DFT results

tetragonal Ba$_9$Ga$_4$(1 1 0) slab (I4/m), t$_{film}$ = 9.4 Å / GGA-PBEsol / surface energy per unit area: 0.57 J m⁻²
Hf4ZrS10 (C2/m), sheet, 2 layers / rev-vdW-DF2 / cleaving energy: 0.35 J m⁻²